Ba2CaUO6 in #225 by DD-r2SCANH with spin-orbit coupling -> excess of the smallest direct bandgap over the fundamental bandgap at the DD-r2SCANH level 0.01 eV
BaReO3Cl3 in #8 by r2SCAN+rVV10 -> formation energy from the elements -2.02 eV atom⁻¹
lanthanum iodide (LaI3) in #63 by r2SCAN+rVV10 -> mass density 5.52 g/cm^3, E_hull (compound itself excluded from the hull) -187 meV atom⁻¹, energy of cohesion 3.92 eV atom⁻¹; vs measured: density 5.6 g/cm³ (orthorhombic, 298 K), cohesive energy 3.67 eV per atom (heats of formation)
Hg2MoSe2 in #160 by r2SCAN+rVV10, harmonic -> softest optical mode frequency at the Γ point (r2SCAN, negative for an unstable mode) 16 cm^-1, r2SCAN maximum zone-center phonon frequency without the nonanalytic correction 349 cm^-1, ω_min at cell-doubling q-points (r2SCAN, negative if imaginary) 10 cm^-1, largest-magnitude imaginary frequency in the r2SCAN phonon spectrum (shown as negative, 0 if none) 0 cm^-1, phonon cutoff frequency from r2SCAN 351 cm^-1, mean phonon wavenumber at the r²SCAN level 137 cm^-1
CsCl-type TiCo by r2SCAN -> mean atomic volume 13.3 Å³ per atom
Rb2LaBr5 in Pnma by HSEsol -> theoretical bandgap 5.38 eV
K2Pb2S3 in #155 by r2SCAN -> net spin moment 0.00 μB/atom
Ir2SnB2 in #70 by PBE -> formation energy from the elements -0.07 eV atom⁻¹
rubidium thiocyanate (RbSCN) in #57 by r2SCAN -> theoretical direct band gap 4.62 eV
BaMg2FeTe4I in #140 by PBE -> net spin moment 0.00 μB/atom
NbAl4 in #129 by r2SCAN -> formation energy from the elements -0.35 eV atom⁻¹
CsBi2 in P63/mmc by PBE -> formation energy from the elements -0.28 eV atom⁻¹
Ca2Ir3Si in #166 by r2SCAN -> mean atomic volume 17.2 Å³ per atom
ordered Cs0.75Na0.25Pb in #63 by HSE06 -> theoretical bandgap 0.88 eV
Y3Mg2CoSi3 in #38 by r2SCAN -> mean atomic volume 19.8 Å³ per atom
RbScBr3 in #194 by r2SCAN -> formation energy from the elements -1.88 eV atom⁻¹
Ti3Ni2Be7 in #166 by r2SCAN -> mass density 4.20 g/cm^3, energy of cohesion 4.45 eV atom⁻¹, total density of states (TDOS) at EF 0.55 per eV per atom
NaBi(SO4)2 in #12 by r2SCAN -> mass density 4.11 g/cm^3, E_hull (compound itself excluded from the hull) 32 meV atom⁻¹, energy of cohesion 4.28 eV atom⁻¹
sodium pyrosilicate (Na6Si2O7) in #1 by the RPA on the volume (on PBEsol's orbitals) -> RPA equilibrium volume 12.87 Å³ per atom
Lu4Y2O9 in #12 by r2SCAN+rVV10, under hydrostatic pressure -> bulk modulus B under hydrostatic conditions 169 GPa
Mn2TeO6 in P-31m by PBE -> net spin moment 0.00 μB/atom
SrLa4Bi4Te in #139 by r2SCAN -> net spin moment 0.00 μB/atom
Pd2Sn4Sb3 in #166, NM calculation by r2SCAN -> modulus of rigidity (G) 20 GPa, Young's modulus 56 GPa
LiCeMgHg in #129 by r2SCAN -> net spin moment 0.00 μB/atom